{"compound": "monoclinic Ir3Se2Te4", "space_group": "C2/m, No. 12", "system": "uniaxially strained by -0.75% along [100]", "method": "r2SCAN", "lattice constant a [Å]": 19.43, "lattice constant b [Å]": 3.946, "lattice constant c [Å]": 5.301, "density [g/cm³]": 10.18, "mean distance to the nearest neighbour [Å]": 2.572, "shortest distance from Te to its first shell of neighbours [Å]": 2.584}
{"compound": "hexagonal SrAg4Zn", "space_group": "P-6m2, No. 187", "system": "biaxial ε∥ = +1%, (0001) plane", "method": "SevenNet-0 (machine-learned potential)", "energy relative to the unstrained cell [meV/atom]": 0.966, "mean in-plane stress, positive in tension [GPa]": 0.699}
{"compound": "rhombohedral AuRhO2", "space_group": "R-3m, No. 166", "system": "+5.4% [1-100]/[0001] shear strain", "method": "TASK", "onset of strong absorption (10 per μm) [eV]": 1.651, "reflectance at 589 nm [%]": 39.22, "refractive index at 589 nm": 3.665, "extinction coefficient at 589 nm": 1.536, "refractive index at 193 nm": 1.697, "extinction coefficient at 193 nm": 1.185}
{"compound": "rhombohedral KSbTe2", "space_group": "R3m, No. 160", "method": "PBE0", "volume [Å³ per atom]": 35.6}
{"compound": "tetragonal gallium bismide", "space_group": "I4/m, No. 87", "system": "at a pressure of 4 GPa", "method": "v2-sregTM", "density of states within about 0.2 eV of the Fermi level [states/eV per atom]": 0.461}
{"compound": "scheelite-type samarium orthoarsenate", "system": "(001) in-plane biaxial strain of +1.6%, no out-of-plane cell relaxation", "method": "PET-OMat-S (machine-learned potential)", "energy relative to the unstrained cell [meV/atom]": 6.756, "mean in-plane stress, positive in tension [GPa]": 5.122}
{"compound": "cubic potassium metaniobate", "system": "at a pressure of 4 GPa", "method": "r2SCAN", "theoretical smallest direct gap [eV]": 2.671}
{"compound": "CsCl-type MnPd", "method": "PBEsol", "remark": "not the ground state", "density of states within about 0.2 eV of the Fermi level [states/eV per atom]": 0.587, "spin polarisation near the Fermi level [%]": -55.67, "largest spin moment on one atom [μB]": 3.871, "magnetocrystalline anisotropy (positive for an easy axis) [meV/atom]": 0.000, "magnetocrystalline anisotropy per volume (positive for an easy axis) [MJ/m³]": 0.000, "orbital moment of the most magnetic element [μB]": 0.006, "experiment": "MnPd (P4/mmm): ordered moment = 4.4 μB (for Mn, neutron diffraction)"}
{"compound": "full-Heusler FeCo2Ge", "system": "biaxial ε∥ = +1%, (001) plane", "method": "PBEsol", "volume [Å³ per atom]": 11.3}
{"compound": "Pd4NiAuIn6", "space_group": "I4/mmm", "method": "SevenNet-0 (machine-learned potential)", "formation energy [eV per atom]": -0.36}
{"compound": "tetragonal bismuth orthotantalate", "space_group": "P-4m2, No. 115", "method": "r2SCAN", "formation energy [eV per atom]": -2.16}
{"compound": "trigonal Ni2Pt", "space_group": "P-3m1, No. 164", "system": "in the Ir2Pt lattice", "method": "PET-OMat-S (machine-learned potential)", "bulk modulus [GPa]": 82}